Relaxed structures from a DFT study of O on Sb's site in Al8SbAs7 (F-43m)

They can include metastable forms and reference structures, such as a clean host or a free molecule. Learned potentials proposed many of the starting structures, and made any amorphous part.

A periodic cell (Al32As28OSb3, charge +1), relaxed in r2SCAN with forces of up to 0.13 eV/Å left:
64
Lattice="0 11.485 0 -11.485 0 0 0 0 11.485" pbc="T T T"
Al -1.276 10.208 1.068
Al -4.293 1.426 1.426
Al -1.434 4.3 1.39
Al -10.06 7.192 1.425
Al -7.186 10.053 1.39
Al -7.204 4.283 1.508
Al -4.219 7.267 1.475
Al -9.766 1.721 1.708
As -0.014 8.746 2.709
As -2.739 11.47 2.708
As -2.864 5.728 2.836
As -5.758 8.622 2.836
As -5.718 2.869 2.866
As -0.032 2.883 2.889
As -8.617 5.768 2.866
As -8.604 11.455 2.89
Al -1.488 7.285 4.156
Al -4.2 9.998 4.156
Al -1.438 1.381 4.303
Al -7.205 1.514 4.283
Al -9.972 4.281 4.283
Al -4.296 4.314 4.311
Al -7.172 7.191 4.311
Al -10.105 10.049 4.304
As -2.863 2.84 5.723
As -5.752 5.735 5.73
As -8.646 8.623 5.723
As -2.891 8.595 5.695
As -8.616 2.871 5.772
Sb -0.044 5.76 5.763
Sb -5.725 11.442 5.763
As -0.012 11.475 5.759
Al -1.472 10.014 7.146
Al -10.06 1.426 7.201
Al -7.169 4.317 7.19
Al -4.327 7.159 7.158
Al -4.218 1.481 7.265
Al -1.491 4.152 7.29
Al -10.005 7.268 7.265
Al -7.335 9.995 7.29
As -5.753 2.846 8.621
As -8.641 5.733 8.62
As -2.888 5.701 8.596
As -5.785 8.598 8.596
As -2.837 11.437 8.65
As -0.025 2.711 8.747
As -0.049 8.65 8.65
As -8.775 11.46 8.748
Al -7.183 1.386 10.041
Al -4.191 4.156 9.999
Al -10.099 4.303 10.041
Al -1.466 7.143 10.019
Al -7.33 7.294 9.999
Al -4.343 10.02 10.019
Al -1.28 1.061 10.216
Al -10.426 10.207 10.218
O -0.328 11.16 11.162
As -8.593 2.893 11.441
Sb -5.721 5.764 11.436
As -2.833 8.653 11.43
As -2.737 2.711 11.473
As -0.007 5.752 11.474
As -8.774 8.748 11.473
As -5.733 11.479 11.475

A periodic cell (Al32As28OSb3, charge -1), relaxed in r2SCAN with forces of up to 0.11 eV/Å left:
64
Lattice="0 11.485 0 -11.485 0 0 0 0 11.485" pbc="T T T"
As -8.718 8.752 0.004
Al -9.877 1.123 1.143
Al -1.439 10.211 1.089
Al -4.333 1.434 1.431
Al -1.365 4.231 1.409
Al -10.044 7.213 1.403
Al -7.227 4.271 1.5
Al -4.214 7.209 1.485
Al -7.159 10.017 1.457
As -11.367 2.695 2.695
As -0.025 8.771 2.69
As -2.811 5.703 2.841
As -2.805 11.483 2.753
As -5.731 2.888 2.888
As -8.627 5.765 2.867
As -5.706 8.581 2.877
As -8.548 11.476 2.893
Al -1.374 1.416 4.23
Al -9.994 4.185 4.186
Al -1.451 7.284 4.167
Al -4.196 9.995 4.211
Al -7.22 1.503 4.281
Al -4.273 4.314 4.309
Al -7.18 7.177 4.325
Al -10.053 10.072 4.268
As -2.82 2.845 5.7
Sb -11.466 5.747 5.736
As -5.734 5.734 5.735
As -8.648 8.619 5.74
As -2.839 8.604 5.728
As -11.483 11.478 5.733
As -8.628 2.869 5.767
Sb -5.739 11.452 5.758
Al -10.056 1.41 7.216
Al -4.218 1.486 7.212
Al -7.182 4.324 7.181
Al -4.307 7.167 7.162
Al -1.405 10.023 7.204
Al -1.459 4.178 7.271
Al -10.042 7.326 7.329
Al -7.338 10.021 7.296
As -5.711 2.877 8.585
As -8.65 5.739 8.622
As -2.843 5.733 8.598
As -5.799 8.587 8.591
As -2.899 11.433 8.608
As -8.736 0.004 8.753
As -0.047 2.705 8.756
As -11.436 8.81 8.808
Al -7.17 1.452 10.022
Al -4.197 4.213 9.99
Al -1.407 7.205 10.017
Al -7.331 7.286 10.024
Al -4.371 10.015 10.023
Al -10.061 4.262 10.067
Al -1.449 1.089 10.206
Al -10.347 10.672 10.684
O -0.717 11.173 11.162
As -2.893 8.607 11.438
As -2.804 2.761 11.48
As -8.566 2.887 11.478
As -11.479 5.741 11.471
Sb -5.738 5.754 11.458
As -5.756 11.478 11.478

A periodic cell (Al32As28OSb3, atomic moments summing to 0.3 μB), relaxed in r2SCAN with forces of up to 0.16 eV/Å left:
64
Lattice="0 11.485 0 -11.485 0 0 0 0 11.485" pbc="T T T"
As -8.612 2.873 0.014
Al -1.278 10.209 1.07
Al -4.295 1.428 1.426
Al -10.034 1.451 1.448
Al -1.415 4.283 1.427
Al -10.058 7.191 1.426
Al -7.203 10.07 1.428
Al -7.221 4.265 1.501
Al -4.223 7.262 1.48
As -0.007 8.748 2.718
As -2.739 11.479 2.719
As -2.857 5.737 2.847
As -5.748 8.628 2.847
As -8.612 0.025 2.872
As -11.46 2.873 2.872
As -5.717 2.874 2.871
As -8.612 5.768 2.87
Al -1.474 7.289 4.172
Al -4.198 10.012 4.172
Al -1.416 1.425 4.279
Al -7.217 1.508 4.27
Al -9.979 4.27 4.27
Al -4.292 4.315 4.313
Al -7.172 7.194 4.314
Al -10.062 10.071 4.279
As -2.858 2.848 5.732
As -5.749 5.737 5.734
As -8.639 8.629 5.732
As -2.877 8.609 5.709
As -0.005 11.482 5.734
As -8.611 2.876 5.77
Sb -0.023 5.763 5.761
Sb -5.723 11.465 5.761
Al -10.06 1.426 7.193
Al -7.17 4.317 7.196
Al -4.322 7.164 7.161
Al -1.45 10.035 7.153
Al -4.218 1.482 7.267
Al -1.478 4.171 7.286
Al -10.004 7.268 7.266
Al -7.315 10.008 7.286
As -5.748 2.848 8.627
As -8.638 5.739 8.628
As -2.879 5.71 8.604
As -5.776 8.607 8.605
As -0.015 2.724 8.741
As -0.041 8.651 8.653
As -2.835 11.445 8.652
As -8.761 11.47 8.741
Al -4.196 4.173 10.01
Al -1.453 7.149 10.034
Al -7.314 7.289 10.011
Al -4.337 10.033 10.034
Al -7.206 1.422 10.064
Al -10.064 4.28 10.065
Al -1.271 1.065 10.225
Al -10.421 10.216 10.225
O -0.397 11.09 11.102
As -2.841 8.644 11.443
As -2.739 2.727 11.479
As -0.003 5.737 11.48
Sb -5.726 5.76 11.463
As -8.759 8.747 11.479
As -5.749 11.483 11.481

A periodic cell (Al64As56OSb7, charge +1), relaxed in r2SCAN:
128
Lattice="-11.485 0 11.485 0 11.485 11.485 -11.485 11.485 0" pbc="T T T"
As -0.013 2.897 2.899
As -2.876 5.71 2.855
As -5.774 8.607 2.854
As -8.589 11.473 2.899
Al -4.32 4.289 4.297
Al -7.195 7.165 4.298
Al -10.083 10.05 4.302
Al -12.919 12.886 4.302
As -2.875 2.847 5.718
As -5.766 5.719 5.72
As -14.341 8.63 5.74
As -8.638 8.609 5.718
As -2.902 8.581 5.721
As -11.479 11.49 5.747
Sb -0.004 5.772 5.779
Sb -5.712 11.48 5.778
As -8.595 14.375 5.786
Al -7.192 4.292 7.165
Al -4.338 7.146 7.154
Al -10.005 7.225 7.232
Al -7.26 9.985 7.225
Al -12.911 10.057 7.182
Al -10.05 12.917 7.188
Al -15.743 12.964 7.232
Al -12.983 15.708 7.225
As -5.774 2.848 8.611
As -14.342 5.74 8.631
As -8.636 5.709 8.612
As -2.9 5.711 8.588
As -17.232 8.63 8.631
As -11.493 8.606 8.617
As -5.772 8.583 8.589
As -14.362 11.475 8.617
As -8.618 11.482 8.617
As -11.484 14.348 8.615
As -5.73 14.345 8.639
As -8.624 17.24 8.639
As -0.049 8.657 8.66
As -2.828 11.438 8.66
Al -7.26 7.217 9.988
Al -9.998 9.986 9.995
Al -4.338 10.016 10.018
Al -12.983 12.972 9.994
Al -15.752 15.709 9.987
Al -12.953 18.631 10.018
Al -10.085 4.299 10.055
Al -12.912 7.174 10.067
Al -15.795 10.057 10.067
Al -18.67 12.886 10.055
Al -7.173 12.901 10.06
Al -10.069 15.796 10.059
O -0.326 11.159 11.158
As -2.827 8.657 11.438
As -8.589 2.894 11.476
As -11.477 5.742 11.501
Sb -5.71 5.774 11.483
As -14.362 8.607 11.488
As -8.614 8.609 11.49
As -17.229 11.491 11.501
Sb -11.489 11.482 11.487
As -5.728 11.47 11.474
As -2.741 14.2 11.478
As -8.624 14.346 11.467
As -14.36 14.355 11.489
As -11.5 17.241 11.474
As -8.771 20.23 11.479
Al -12.757 21.699 12.556
Al -12.922 4.296 12.889
Al -10.047 7.185 12.925
Al -18.673 10.048 12.89
Al -7.173 10.058 12.907
Al -15.785 12.921 12.924
Al -4.298 12.908 12.914
Al -12.912 15.797 12.907
Al -10.061 18.671 12.913
Al -15.745 7.223 12.973
Al -12.982 9.988 12.981
Al -9.995 12.975 12.978
Al -7.246 15.724 12.964
Al -18.675 15.779 13.021
Al -15.686 18.768 12.983
Al -21.24 13.216 13.219
As -2.736 11.477 14.204
As -11.492 20.233 14.203
As -5.728 8.636 14.348
As -5.744 14.342 14.343
As -14.332 17.242 14.348
As -8.629 17.227 14.343
As -11.486 8.606 14.36
As -14.365 11.483 14.36
As -8.624 11.466 14.352
As -11.504 14.346 14.352
As -17.19 14.375 14.378
As -20.078 17.264 14.379
Al -12.987 7.217 15.717
Al -15.752 9.981 15.717
Al -7.243 12.961 15.727
Al -10.008 15.727 15.727
Al -12.961 18.791 15.674
Al -15.665 21.494 15.675
Al -10.068 10.056 15.8
Al -12.915 12.902 15.8
Al -18.675 13.02 15.784
Al -21.435 15.779 15.783
Al -15.758 15.821 15.821
Al -18.633 18.697 15.822
As -8.623 8.635 17.243
As -11.499 11.472 17.244
As -14.335 14.347 17.242
As -8.629 14.341 17.227
As -17.218 17.236 17.238
Sb -11.514 17.223 17.224
Sb -17.232 22.942 17.225
Al -12.954 10.017 18.634
Al -10.059 12.91 18.673
Al -18.634 15.821 18.7
Al -15.791 18.666 18.665
Al -15.687 12.983 18.77
Al -12.964 15.674 18.792
Al -21.473 18.768 18.771
Al -18.782 21.493 18.791
As -8.767 11.478 20.234
As -11.493 14.202 20.233
Al -15.666 15.674 21.494
Al -18.782 18.79 21.495
Al -12.755 12.555 21.7
Al -21.901 21.7 21.7
Sb -17.235 17.222 22.946

A periodic cell (Al64As56OSb7, charge -1), relaxed in r2SCAN:
128
Lattice="-11.485 0 11.485 0 11.485 11.485 -11.485 11.485 0" pbc="T T T"
As -2.835 5.679 2.849
Al -10.054 10.08 4.246
Al -12.868 12.915 4.215
Al -4.307 4.294 4.293
Al -7.172 7.171 4.297
As -2.834 2.85 5.679
As -5.749 5.723 5.724
As -14.357 8.629 5.735
As -8.65 8.605 5.696
As -11.485 11.488 5.715
As -2.855 8.592 5.752
Sb -5.73 11.479 5.754
Al -7.173 4.296 7.171
Al -9.998 7.218 7.22
Al -4.319 7.158 7.156
Al -7.273 9.982 7.202
Al -12.911 10.062 7.163
Al -10.062 12.921 7.159
Al -15.707 12.979 7.199
Al -12.974 15.738 7.199
As -14.356 5.734 8.631
As -8.648 5.695 8.607
As -2.856 5.754 8.591
As -17.244 8.634 8.636
As -11.496 8.6 8.603
As -5.799 8.575 8.575
As -2.909 11.431 8.617
As -14.35 11.483 8.608
As -8.631 11.485 8.601
As -17.189 14.361 8.588
As -11.483 14.368 8.603
As -5.767 14.364 8.617
As -8.641 17.275 8.639
As -20.219 11.5 8.78
Al -7.272 7.202 9.983
Al -10.004 9.983 9.983
Al -4.383 10.014 10.013
Al -18.64 12.944 10.028
Al -12.979 12.991 9.984
Al -15.713 15.747 9.979
Al -12.9 18.716 10.002
Al -10.051 4.243 10.08
Al -12.91 7.161 10.065
Al -15.796 10.063 10.064
Al -7.198 12.916 10.05
Al -10.074 15.825 10.058
O -0.736 11.171 11.171
As -2.91 8.617 11.43
As -11.483 5.713 11.488
Sb -5.728 5.754 11.48
As -14.35 8.608 11.484
As -8.632 8.6 11.484
As -20.219 8.78 11.502
As -17.223 11.494 11.493
Sb -11.493 11.483 11.482
As -5.774 11.476 11.478
As -2.825 14.246 11.488
As -20.026 14.376 11.49
As -14.353 14.365 11.493
As -8.637 14.363 11.476
As -11.501 17.265 11.482
Al -21.357 12.629 12.628
Al -12.947 21.706 12.574
Al -12.868 4.215 12.914
Al -10.061 7.158 12.921
Al -18.641 10.03 12.944
Al -7.201 10.049 12.917
Al -15.793 12.921 12.922
Al -4.351 12.924 12.922
Al -12.913 15.817 12.908
Al -10.053 18.724 12.897
Al -15.707 7.199 12.978
Al -12.977 9.984 12.991
Al -10.007 12.985 12.984
Al -18.695 15.752 13.004
Al -7.267 15.754 12.976
Al -15.734 18.748 12.981
As -2.826 11.49 14.245
As -22.85 14.177 14.176
As -11.529 20.268 14.179
As -17.191 8.587 14.36
As -11.482 8.602 14.368
As -5.767 8.619 14.362
As -20.029 11.489 14.377
As -14.353 11.491 14.365
As -8.637 11.478 14.364
As -17.189 14.379 14.381
As -11.507 14.362 14.363
As -5.78 14.361 14.359
As -20.095 17.238 14.372
As -14.352 17.248 14.353
As -8.649 17.255 14.355
Al -12.974 7.198 15.737
Al -15.715 9.979 15.746
Al -21.487 15.666 15.666
Al -10.009 15.744 15.743
Al -12.966 18.811 15.656
Al -15.715 21.492 15.691
Al -10.073 10.058 15.824
Al -12.913 12.906 15.818
Al -18.697 13.002 15.752
Al -7.264 12.976 15.754
Al -15.775 15.823 15.824
Al -18.685 18.684 15.835
As -20.096 14.371 17.238
As -14.351 14.351 17.249
Sb -22.918 17.236 17.236
As -17.233 17.246 17.246
Sb -11.536 17.23 17.227
Sb -17.25 22.953 17.244
As -8.641 8.64 17.276
As -11.497 11.483 17.266
As -8.648 14.355 17.253
Al -12.901 10.004 18.713
Al -10.051 12.899 18.726
Al -15.734 12.981 18.748
Al -18.686 15.835 18.682
Al -15.802 18.675 18.677
Al -12.964 15.656 18.81
Al -21.544 18.84 18.84
Al -18.807 21.523 18.822
As -11.53 14.179 20.27
As -22.914 20.317 20.313
Al -15.715 15.692 21.493
Al -18.809 18.821 21.523
Al -12.945 12.572 21.707
Al -21.834 22.202 22.202
Sb -17.252 17.244 22.954

A periodic cell (Al64As56OSb7, atomic moments summing to 0.3 μB), relaxed in r2SCAN:
128
Lattice="-11.485 0 11.485 0 11.485 11.485 -11.485 11.485 0" pbc="T T T"
As -2.874 5.711 2.854
As -5.773 8.61 2.853
Al -4.317 4.295 4.3
Al -7.19 7.169 4.3
Al -10.054 10.065 4.272
Al -12.905 12.916 4.273
As -2.874 2.848 5.716
As -5.762 5.724 5.725
As -14.34 8.631 5.739
As -8.638 8.61 5.716
As -2.897 8.587 5.721
As -11.478 11.492 5.72
As -8.596 14.374 5.778
Al -7.188 4.296 7.17
Al -10.001 7.226 7.23
Al -4.332 7.153 7.156
Al -7.253 9.985 7.217
Al -12.902 10.067 7.169
Al -10.053 12.915 7.169
Al -15.743 12.969 7.229
Al -12.983 15.717 7.217
As -5.772 2.849 8.613
As -14.343 5.737 8.632
As -8.636 5.712 8.612
As -2.897 5.717 8.591
As -17.233 8.628 8.633
As -11.495 8.607 8.612
As -5.769 8.587 8.591
As -14.36 11.476 8.612
As -8.618 11.485 8.606
As -5.729 14.349 8.639
As -11.484 14.351 8.605
As -8.622 17.242 8.64
As -0.038 8.656 8.656
As -2.832 11.448 8.658
Al -7.254 7.214 9.989
Al -9.994 9.986 9.988
Al -4.329 10.017 10.02
Al -12.983 12.976 9.989
Al -15.755 15.717 9.989
Al -12.952 18.642 10.019
Al -10.053 4.272 10.069
Al -12.904 7.165 10.07
Al -15.802 10.065 10.07
Al -18.697 12.916 10.068
Al -7.173 12.9 10.056
Al -10.071 15.798 10.056
O -0.406 11.08 11.083
As -2.832 8.653 11.45
As -11.479 5.718 11.495
As -14.362 8.605 11.481
As -8.619 8.605 11.488
As -17.25 11.49 11.494
Sb -11.488 11.482 11.485
As -5.728 11.471 11.474
As -2.738 14.205 11.476
As -8.621 14.35 11.468
As -20.091 14.363 11.516
As -14.366 14.351 11.489
Sb -17.206 17.25 11.494
As -11.501 17.242 11.474
As -8.768 20.23 11.479
Al -12.753 21.704 12.554
Al -12.904 4.27 12.92
Al -10.054 7.168 12.919
Al -18.699 10.064 12.918
Al -7.173 10.054 12.904
Al -21.514 12.94 12.942
Al -15.803 12.916 12.919
Al -4.291 12.909 12.911
Al -12.916 15.796 12.904
Al -10.063 18.678 12.912
Al -15.743 7.225 12.976
Al -12.985 9.985 12.98
Al -9.994 12.977 12.978
Al -7.242 15.728 12.968
Al -18.702 15.754 13.008
Al -15.693 18.763 12.978
As -2.739 11.475 14.205
As -11.496 20.232 14.205
As -5.741 14.341 14.344
As -8.629 17.229 14.344
As -11.486 8.603 14.356
As -5.728 8.637 14.351
As -20.091 11.513 14.365
As -14.368 11.484 14.356
As -8.622 11.466 14.353
As -11.504 14.348 14.353
As -22.941 14.362 14.366
As -17.195 14.375 14.377
As -14.333 17.242 14.35
As -20.081 17.259 14.377
Al -12.984 7.213 15.722
Al -15.756 9.985 15.721
Al -7.241 12.963 15.732
Al -10.007 15.73 15.731
Al -12.955 18.793 15.672
Al -15.663 21.5 15.673
Al -10.07 10.053 15.802
Al -12.918 12.9 15.8
Al -18.703 13.007 15.754
Al -21.448 15.753 15.756
Al -15.763 15.815 15.816
Al -18.64 18.691 15.816
As -8.62 8.636 17.244
As -11.498 11.473 17.245
As -14.334 14.349 17.244
As -8.629 14.342 17.23
As -17.22 17.235 17.238
Sb -11.516 17.224 17.226
Sb -17.232 22.94 17.227
Sb -17.207 11.495 17.251
Sb -22.961 17.25 17.253
Al -12.953 10.019 18.644
Al -10.061 12.911 18.683
Al -18.641 15.815 18.695
Al -15.79 18.666 18.666
Al -15.692 12.977 18.766
Al -12.957 15.671 18.795
Al -21.478 18.764 18.766
Al -18.784 21.499 18.797
As -8.766 11.476 20.235
As -11.497 14.206 20.236
Al -15.664 15.672 21.503
Al -18.785 18.792 21.504
Al -12.751 12.552 21.708
Al -21.903 21.706 21.708
Sb -17.233 17.224 22.946

A periodic cell (Al32As28OSb3, charge +1), relaxed in r2SCAN:
64
Lattice="0 11.485 0 -11.485 0 0 0 0 11.485" pbc="T T T"
As -2.768 2.764 0.004
As -8.724 8.717 0.004
Al -10.244 1.244 1.238
Al -1.256 10.235 1.244
Al -4.307 1.429 1.425
Al -1.434 4.299 1.426
Al -10.063 7.182 1.423
Al -7.191 10.057 1.424
Al -7.288 4.202 1.494
Al -4.212 7.279 1.49
As -2.775 0.012 2.771
As -0.011 2.772 2.77
As -11.477 8.714 2.771
As -8.717 11.477 2.772
As -5.74 2.861 2.86
As -8.63 5.749 2.859
As -2.866 5.739 2.859
As -5.753 8.625 2.859
Al -7.285 1.491 4.202
Al -9.999 4.205 4.202
Al -1.497 7.278 4.205
Al -4.212 9.994 4.205
Al -1.43 1.428 4.303
Al -4.315 4.31 4.31
Al -7.178 7.173 4.309
Al -10.063 10.06 4.304
Sb -5.749 0 5.745
As -0.005 0.001 5.745
As -8.622 2.868 5.743
As -2.866 2.86 5.736
As -5.744 5.745 5.738
Sb -0.007 5.74 5.744
As -8.628 8.623 5.734
As -2.867 8.623 5.744
Al -10.057 1.432 7.182
Al -7.174 4.315 7.171
Al -4.315 7.172 7.173
Al -1.434 10.054 7.185
Al -4.203 1.487 7.283
Al -1.499 4.196 7.286
Al -10.001 7.285 7.279
Al -7.292 9.991 7.285
As -5.744 2.866 8.618
As -8.623 5.745 8.616
As -2.865 5.747 8.623
As -5.741 8.623 8.621
As -8.719 0.006 8.713
As 0.001 2.769 8.713
As -0.01 8.716 8.716
As -2.772 11.477 8.716
Al -7.186 1.431 10.05
Al -4.202 4.2 9.997
Al -10.059 4.302 10.049
Al -7.288 7.286 9.994
Al -1.429 7.179 10.055
Al -4.31 10.06 10.055
Al -1.227 1.22 10.257
Al -10.266 10.26 10.256
As -5.749 0.003 11.482
O -0.006 0.005 11.464
As -8.713 2.777 11.475
Sb -5.748 5.742 11.482
As -0.002 5.738 11.482
As -2.778 8.711 11.469

A periodic cell (Al32As28OSb3, charge -1), relaxed in r2SCAN:
64
Lattice="0 11.485 0 -11.485 0 0 0 0 11.485" pbc="T T T"
As -5.741 0 0
As -8.66 2.828 0
As -2.843 8.639 0.042
As -8.748 8.75 -0.001
Al -10.273 1.223 1.071
Al -1.249 10.202 1.257
Al -4.273 1.401 1.441
Al -1.432 4.292 1.431
Al -10.078 7.207 1.443
Al -7.197 10.053 1.431
Al -7.263 4.218 1.478
Al -4.243 7.244 1.498
As -8.746 0.003 2.734
As 0.001 2.744 2.736
As -0.04 8.636 2.846
As -2.831 11.435 2.831
As -5.737 2.854 2.852
As -8.626 5.743 2.853
As -2.878 5.719 2.877
As -5.768 8.608 2.877
Al -7.291 1.466 4.177
Al -10.018 4.193 4.18
Al -1.499 7.242 4.243
Al -4.239 9.988 4.237
Al -1.443 1.403 4.272
Al -4.318 4.289 4.317
Al -7.196 7.167 4.319
Al -10.08 10.043 4.276
Sb -5.751 0.006 5.75
As -0.001 0.001 5.738
As -8.618 2.865 5.716
As -2.853 2.856 5.737
Sb -11.477 5.737 5.749
As -5.746 5.738 5.747
As -8.627 8.634 5.741
As -2.879 8.608 5.766
Al -10.045 1.436 7.182
Al -7.178 4.308 7.176
Al -4.319 7.169 7.196
Al -1.432 10.053 7.194
Al -4.18 1.467 7.29
Al -1.48 4.222 7.261
Al -10.019 7.309 7.293
Al -7.273 10.012 7.272
As -5.721 2.864 8.617
As -2.854 5.745 8.627
As -8.616 5.771 8.617
As -5.74 8.635 8.628
As -2.734 0.004 8.743
As -11.481 2.835 8.651
As 0 8.752 8.745
As -8.674 11.481 8.672
Al -7.186 1.437 10.047
Al -4.182 4.193 10.015
Al -10.044 4.308 10.045
Al -7.293 7.31 10.019
Al -1.443 7.209 10.078
Al -4.275 10.044 10.081
Al -1.073 1.235 10.258
Al -10.298 10.417 10.295
O -10.929 0.59 10.919
As -2.738 2.745 11.482
Sb -5.75 5.736 11.477
As 0 5.747 11.484

A periodic cell (Al32As28OSb3, charge +1), relaxed in HSE06:
64
Lattice="0 11.485 0 -11.485 0 0 0 0 11.485" pbc="T T T"
Al -1.28 10.206 1.061
Al -4.293 1.425 1.425
Al -1.434 4.298 1.392
Al -10.06 7.192 1.425
Al -7.188 10.052 1.392
Al -7.198 4.288 1.506
Al -4.221 7.265 1.473
Al -9.752 1.734 1.725
As -0.014 8.744 2.711
As -2.743 11.473 2.712
As -2.864 5.729 2.836
As -5.757 8.622 2.836
As -5.719 2.868 2.866
As -0.025 2.885 2.889
As -8.618 5.766 2.866
As -8.601 11.461 2.889
Al -1.487 7.281 4.163
Al -4.205 9.999 4.164
Al -1.438 1.387 4.301
Al -7.2 1.511 4.289
Al -9.975 4.286 4.289
Al -4.296 4.313 4.31
Al -7.174 7.189 4.31
Al -10.099 10.048 4.301
As -2.865 2.84 5.725
As -5.753 5.732 5.728
As -8.646 8.621 5.725
As -2.888 8.597 5.699
As -0.011 11.475 5.749
As -8.617 2.869 5.77
Sb -0.038 5.762 5.763
Sb -5.725 11.448 5.762
Al -1.468 10.018 7.145
Al -10.063 1.423 7.197
Al -7.171 4.315 7.189
Al -4.33 7.156 7.156
Al -4.221 1.474 7.263
Al -1.488 4.159 7.283
Al -10.011 7.266 7.263
Al -7.327 9.998 7.284
As -5.753 2.843 8.618
As -8.644 5.733 8.618
As -2.888 5.7 8.595
As -5.785 8.599 8.597
As -0.056 8.648 8.65
As -2.837 11.431 8.65
As -0.02 2.715 8.743
As -8.771 11.467 8.743
Al -7.184 1.391 10.045
Al -4.2 4.163 10
Al -10.096 4.301 10.045
Al -1.466 7.14 10.02
Al -7.324 7.286 10
Al -4.345 10.02 10.021
Al -1.278 1.054 10.213
Al -10.431 10.208 10.212
O -0.332 11.154 11.158
Sb -5.721 5.766 11.446
As -2.835 8.65 11.425
As -2.74 2.713 11.471
As -8.594 2.892 11.451
As -0.007 5.749 11.476
As -8.773 8.746 11.472
As -5.738 11.479 11.476

A periodic cell (Al32As28OSb3, charge -1), relaxed in HSE06:
64
Lattice="0 11.485 0 -11.485 0 0 0 0 11.485" pbc="T T T"
Al -9.869 1.13 1.142
Al -1.442 10.211 1.083
Al -4.332 1.431 1.432
Al -1.362 4.229 1.412
Al -10.042 7.217 1.403
Al -7.223 4.279 1.504
Al -4.211 7.212 1.487
Al -7.166 10.014 1.453
As -11.362 2.689 2.687
As -0.025 8.774 2.685
As -2.809 5.702 2.84
As -2.802 11.484 2.756
As -5.73 2.887 2.887
As -8.631 5.767 2.873
As -5.708 8.582 2.876
As -8.544 11.48 2.894
Al -1.367 1.418 4.229
Al -10.002 4.183 4.185
Al -1.45 7.285 4.164
Al -4.196 9.991 4.211
Al -7.218 1.506 4.288
Al -4.271 4.313 4.31
Al -7.185 7.183 4.328
Al -10.058 10.074 4.265
As -2.817 2.843 5.7
Sb -11.469 5.747 5.733
As -5.736 5.736 5.734
As -8.66 8.62 5.741
As -2.837 8.601 5.726
As -11.483 11.477 5.739
As -8.631 2.874 5.77
Sb -5.735 11.449 5.761
Al -10.053 1.409 7.222
Al -4.216 1.488 7.216
Al -7.184 4.328 7.184
Al -4.306 7.167 7.163
Al -1.395 10.006 7.208
Al -1.458 4.176 7.273
Al -10.053 7.324 7.328
Al -7.34 10.018 7.292
As -5.717 2.875 8.587
As -8.659 5.74 8.623
As -2.842 5.733 8.599
As -5.8 8.587 8.589
As -2.894 11.425 8.601
As -0.049 2.7 8.76
As -11.413 8.817 8.812
As -8.743 11.473 8.757
Al -7.179 1.446 10.017
Al -4.198 4.211 9.988
Al -1.395 7.21 10.001
Al -7.334 7.286 10.022
Al -4.37 10.015 10.021
Al -10.066 4.261 10.068
Al -1.449 1.083 10.21
Al -10.346 10.691 10.703
O -0.722 11.171 11.163
As -2.889 8.6 11.428
As -2.804 2.761 11.482
As -8.56 2.893 11.479
As -11.481 5.745 11.472
Sb -5.735 5.758 11.455
As -8.727 8.758 11.478
As -5.759 11.478 11.476

A periodic cell (Al32As28OSb3, net moment 1 μB), relaxed in HSE06 with forces of up to 0.21 eV/Å left:
64
Lattice="0 11.485 0 -11.485 0 0 0 0 11.485" pbc="T T T"
As -8.609 2.874 0.01
Al -1.274 10.219 1.066
Al -10.019 1.446 1.45
Al -4.293 1.432 1.427
Al -1.413 4.275 1.419
Al -10.058 7.189 1.425
Al -7.203 10.072 1.418
Al -7.222 4.265 1.504
Al -4.219 7.265 1.485
As -0.009 8.745 2.71
As -2.744 11.477 2.714
As -2.851 5.732 2.841
As -5.753 8.631 2.843
As -8.606 0.017 2.876
As -11.459 2.867 2.866
As -5.715 2.877 2.874
As -8.611 5.77 2.874
Al -1.476 7.291 4.165
Al -4.194 10.005 4.167
Al -1.414 1.416 4.273
Al -7.217 1.509 4.271
Al -9.978 4.264 4.267
Al -4.284 4.314 4.313
Al -7.17 7.196 4.316
Al -10.071 10.07 4.275
As -2.852 2.841 5.729
As -5.744 5.736 5.731
As -8.644 8.633 5.727
As -2.878 8.604 5.708
As -0.007 11.481 5.742
As -8.608 2.877 5.774
Sb -0.023 5.768 5.759
Sb -5.719 11.459 5.758
Al -10.062 1.43 7.196
Al -7.166 4.32 7.196
Al -4.32 7.163 7.163
Al -1.456 10.029 7.156
Al -4.216 1.485 7.27
Al -1.477 4.166 7.286
Al -9.997 7.269 7.272
Al -7.317 10.005 7.286
As -5.752 2.847 8.631
As -8.639 5.731 8.633
As -2.878 5.707 8.602
As -5.776 8.604 8.602
As -0.022 2.718 8.743
As -0.034 8.657 8.657
As -2.832 11.448 8.653
As -8.762 11.471 8.736
Al -4.195 4.17 10.007
Al -1.458 7.154 10.029
Al -7.315 7.289 10.008
Al -4.332 10.026 10.028
Al -7.206 1.415 10.066
Al -10.073 4.274 10.066
Al -1.27 1.057 10.232
Al -10.409 10.22 10.228
O -0.411 11.098 11.104
As -2.836 8.649 11.448
As -2.741 2.723 11.473
As -0.007 5.743 11.477
Sb -5.723 5.761 11.46
As -8.76 8.742 11.478
As -5.736 11.481 11.477
